First-principles data

| Crystal | Space group | Method | Result |
|---|---|---|---|
| TaFe6P4 | P-6m2 | r²SCAN | theoretical band gap including spin-orbit coupling 0.00 eV |
| Sc2WC2 | C2/c | r²SCAN | single-crystal elastic constant C11 356 GPa; single-crystal elastic constant C12 78.1 GPa; single-crystal elastic constant C13 109 GPa; single-crystal elastic constant C22 237 GPa; single-crystal elastic constant C23 70.0 GPa; single-crystal elastic constant C33 360 GPa |
| CaNiGa | P4/nmm | r²SCAN | theoretical bandgap 0.0 eV |
| Tl2U3S8 | C2/m | r²SCAN+rVV10 | saturation magnetic polarisation Js 0.060 T; spin polarization at EF 100 % |
| Cs2CoCrS4 | Fddd | r²SCAN+rVV10 | NN Cr–S separation 2.18 Å; NN Co–S separation 2.23 Å; NN Cs–S separation 3.51 Å |
| Pt3Tl2 | P63/mmc | r²SCAN | ΔHf -0.2 eV per atom |
| Ca3Mg | P4/mmm | r²SCAN | mean Bader charge on calcium atoms 0.66 e; mean Bader charge on magnesium atoms -1.99 e |
| FrMoBr6 | C2/c | r²SCAN+U+rVV10 | saturation magnetic polarisation Js 0.045 T |
| FeAuO4 | I41md | r²SCAN+U | mean Bader charge on iron atoms 1.98 e; mean Bader charge on gold atoms 1.75 e; mean Bader charge on oxygen atoms -0.93 e |
| Nb4C3P | P63/mmc | r²SCAN | electric field gradient (EFG) Vzz at phosphorus nuclei -1.22 ×10²¹ V/m²; ηQ(P) 0.00 |
| Mg4MnPt15 | P4/mmm | r²SCAN | magnetic moment per atom 0.0 μ_B/atom |
| AgSn2BrCl4 | C2/m | r²SCAN+rVV10 shifted to the HSE06 gap | n∞ 2.35; ε∞ 5.55; optical constant n at 589 nm 2.49; long-wavelength birefringence 0.181; optical birefringence at 589 nm 0.218; Abbe number 13 |